Calculated properties

DFT-r2SCAN predicts that a dilute solid solution of copper in Ti5Mn4 [P-31m, #162] has a heat of solution of Cu of -0.21 eV, a heat of solution of Cu at saturation of 0.14 eV and a change of volume by one atom of Cu of -0.8 Å³.